Calculated properties

compound  symmetry  method  result
La2PtSi3  P6/mmm, #191  r2SCAN meta-GGA  Im ε_inter at ħω = 0.5 eV 15; Im ε_inter at ħω = 0.75 eV 15; Im ε_inter at ħω = 1 eV 21; Im ε_inter at ħω = 1.25 eV 17; Im ε_inter at ħω = 1.5 eV 19; Im ε_inter at ħω = 2 eV 21
Ag15In4Sb  P4/mmm, #123  r2SCAN meta-GGA  Im ε_inter at ħω = 0.5 eV 98; Im ε_inter at ħω = 0.75 eV 46; Im ε_inter at ħω = 1 eV 28; Im ε_inter at ħω = 1.25 eV 24; Im ε_inter at ħω = 1.5 eV 15; Im ε_inter at ħω = 2 eV 7.5
YIrIn5  P4/mmm, #123  r2SCAN meta-GGA  Im ε_inter at ħω = 3 eV 14; Im ε_inter at ħω = 5 eV 6.5
Y3HfPd12  P4/mmm  r2SCAN meta-GGA  Im ε_inter at ħω = 3 eV 23; Im ε_inter at ħω = 5 eV 10
Rh5CuZn4  P4/mmm, #123  r2SCAN meta-GGA  Im ε_inter at ħω = 0.5 eV 82; Im ε_inter at ħω = 0.75 eV 32; Im ε_inter at ħω = 1 eV 18; Im ε_inter at ħω = 1.25 eV 13; Im ε_inter at ħω = 1.5 eV 11; Im ε_inter at ħω = 2 eV 12
ScNiCu  Cmcm, #63  r2SCAN meta-GGA  Im ε_inter at ħω = 3 eV 11; Im ε_inter at ħω = 5 eV 8.6
Ba3CaAu  Pm-3m  r2SCAN meta-GGA  Im ε_inter at ħω = 3 eV 2.8; Im ε_inter at ħω = 5 eV 3.6
LaPdPt4  P-6m2  r2SCAN meta-GGA  Im ε_inter at ħω = 0.5 eV 64; Im ε_inter at ħω = 0.75 eV 32; Im ε_inter at ħω = 1 eV 39; Im ε_inter at ħω = 1.25 eV 39; Im ε_inter at ħω = 1.5 eV 34; Im ε_inter at ħω = 2 eV 25
CaRhSi3  I4mm  r2SCAN meta-GGA  Im ε_inter at ħω = 0.5 eV 85; Im ε_inter at ħω = 0.75 eV 60; Im ε_inter at ħω = 1 eV 41; Im ε_inter at ħω = 1.25 eV 40; Im ε_inter at ħω = 1.5 eV 32; Im ε_inter at ħω = 2 eV 14
La2RhGa2  C2/m, #12  r2SCAN meta-GGA  Im ε_inter at ħω = 0.5 eV 66; Im ε_inter at ħω = 0.75 eV 44; Im ε_inter at ħω = 1 eV 37; Im ε_inter at ħω = 1.25 eV 29; Im ε_inter at ħω = 1.5 eV 25; Im ε_inter at ħω = 2 eV 15
Th3Ni4Si4  Immm  r2SCAN meta-GGA  Im ε_inter at ħω = 0.5 eV 53; Im ε_inter at ħω = 0.75 eV 38; Im ε_inter at ħω = 1 eV 29; Im ε_inter at ħω = 1.25 eV 25; Im ε_inter at ħω = 1.5 eV 19; Im ε_inter at ħω = 2 eV 17
Au6AlGe2  C2/m, #12  r2SCAN meta-GGA  Im ε_inter at ħω = 0.5 eV 103; Im ε_inter at ħω = 0.75 eV 69; Im ε_inter at ħω = 1 eV 55; Im ε_inter at ħω = 1.25 eV 37; Im ε_inter at ħω = 1.5 eV 30; Im ε_inter at ħω = 2 eV 22
Pt2Ag7Au2  C2/m  r2SCAN meta-GGA  Im ε_inter at ħω = 0.5 eV 68; Im ε_inter at ħω = 0.75 eV 54; Im ε_inter at ħω = 1 eV 34; Im ε_inter at ħω = 1.25 eV 26; Im ε_inter at ħω = 1.5 eV 20; Im ε_inter at ħω = 2 eV 15
SrAg3Ge  P4/nmm, #129  r2SCAN meta-GGA  Im ε_inter at ħω = 0.5 eV 30; Im ε_inter at ħω = 0.75 eV 21; Im ε_inter at ħω = 1 eV 24; Im ε_inter at ħω = 1.25 eV 28; Im ε_inter at ħω = 1.5 eV 24; Im ε_inter at ħω = 2 eV 26
BiNi2Te2  P6_3/mmc, #194  r2SCAN+rVV10  Im ε_inter at ħω = 0.5 eV 68; Im ε_inter at ħω = 0.75 eV 55; Im ε_inter at ħω = 1 eV 48; Im ε_inter at ħω = 1.25 eV 27; Im ε_inter at ħω = 1.5 eV 24; Im ε_inter at ħω = 2 eV 18
Sr3Pt4Al4  Cmcm  r2SCAN meta-GGA  Im ε_inter at ħω = 0.5 eV 92; Im ε_inter at ħω = 0.75 eV 63; Im ε_inter at ħω = 1 eV 36; Im ε_inter at ħω = 1.25 eV 24; Im ε_inter at ħω = 1.5 eV 20; Im ε_inter at ħω = 2 eV 16
ZrMoN  P4/nmm, #129  r2SCAN meta-GGA  Im ε_inter at ħω = 3 eV 19; Im ε_inter at ħω = 5 eV 12
Ca6Pd5Cu  Immm  r2SCAN meta-GGA  Im ε_inter at ħω = 0.5 eV 20; Im ε_inter at ħω = 0.75 eV 38; Im ε_inter at ħω = 1 eV 61; Im ε_inter at ħω = 1.25 eV 43; Im ε_inter at ħω = 1.5 eV 20; Im ε_inter at ħω = 2 eV 7.0
SrRuOsP2  I-4m2, #119  r2SCAN meta-GGA  Im ε_inter at ħω = 3 eV 12; Im ε_inter at ħω = 5 eV 5.2
Mg3Ga2Al3  P6_3/mmc, #194  r2SCAN meta-GGA  Im ε_inter at ħω = 0.5 eV 103; Im ε_inter at ħω = 0.75 eV 119; Im ε_inter at ħω = 1 eV 97; Im ε_inter at ħω = 1.25 eV 88; Im ε_inter at ħω = 1.5 eV 59; Im ε_inter at ħω = 2 eV 36
Y8AsP3Te3  R-3m  r2SCAN+rVV10  Im ε_inter at ħω = 0.5 eV 35; Im ε_inter at ħω = 0.75 eV 15; Im ε_inter at ħω = 1 eV 8.7; Im ε_inter at ħω = 1.25 eV 6.4; Im ε_inter at ħω = 1.5 eV 6.0; Im ε_inter at ħω = 2 eV 5.5
Ca2FeZnN  P4/mmm, #123  r2SCAN meta-GGA  Im ε_inter at ħω = 3 eV 5.8; Im ε_inter at ħω = 5 eV 4.3
MnRh2As  Immm  r2SCAN meta-GGA  Im ε_inter at ħω = 3 eV 16; Im ε_inter at ħω = 5 eV 8.5
MgRhGe4  I4/mcm, #140  r2SCAN meta-GGA  Im ε_inter at ħω = 0.5 eV 75; Im ε_inter at ħω = 0.75 eV 41; Im ε_inter at ħω = 1 eV 33; Im ε_inter at ħω = 1.25 eV 30; Im ε_inter at ħω = 1.5 eV 27; Im ε_inter at ħω = 2 eV 23
ScNb6Sn6  P6/mmm, #191  r2SCAN meta-GGA  Im ε_inter at ħω = 0.5 eV 61; Im ε_inter at ħω = 0.75 eV 57; Im ε_inter at ħω = 1 eV 38; Im ε_inter at ħω = 1.25 eV 32; Im ε_inter at ħω = 1.5 eV 31; Im ε_inter at ħω = 2 eV 19
Ba2PtZn2  C2/m  r2SCAN meta-GGA  Im ε_inter at ħω = 0.5 eV 63; Im ε_inter at ħω = 0.75 eV 46; Im ε_inter at ħω = 1 eV 31; Im ε_inter at ħω = 1.25 eV 22; Im ε_inter at ħω = 1.5 eV 18; Im ε_inter at ħω = 2 eV 11
AlHf4S8  F-43m  r2SCAN meta-GGA  Im ε_inter at ħω = 3 eV 3.1; Im ε_inter at ħω = 5 eV 3.1
NbVW6  P4/mmm, #123  r2SCAN meta-GGA  Im ε_inter at ħω = 3 eV 20; Im ε_inter at ħω = 5 eV 22
Ti2NbGe  P4/mmm, #123  r2SCAN meta-GGA  Im ε_inter at ħω = 0.5 eV 53; Im ε_inter at ħω = 0.75 eV 52; Im ε_inter at ħω = 1 eV 36; Im ε_inter at ħω = 1.25 eV 30; Im ε_inter at ħω = 1.5 eV 27; Im ε_inter at ħω = 2 eV 26
YIr2GeSi  P4/nmm  r2SCAN meta-GGA  Im ε_inter at ħω = 0.5 eV 39; Im ε_inter at ħω = 0.75 eV 29; Im ε_inter at ħω = 1 eV 28; Im ε_inter at ħω = 1.25 eV 34; Im ε_inter at ħω = 1.5 eV 24; Im ε_inter at ħω = 2 eV 16
CaZrBi2  R-3m, #166  r2SCAN+rVV10  Im ε_inter at ħω = 0.5 eV 5.5; Im ε_inter at ħω = 0.75 eV 20; Im ε_inter at ħω = 1 eV 24; Im ε_inter at ħω = 1.25 eV 24; Im ε_inter at ħω = 1.5 eV 16; Im ε_inter at ħω = 2 eV 7.9
La8AgGa2  C2/m, #12  r2SCAN meta-GGA  Im ε_inter at ħω = 0.5 eV 99; Im ε_inter at ħω = 0.75 eV 64; Im ε_inter at ħω = 1 eV 46; Im ε_inter at ħω = 1.25 eV 39; Im ε_inter at ħω = 1.5 eV 34; Im ε_inter at ħω = 2 eV 23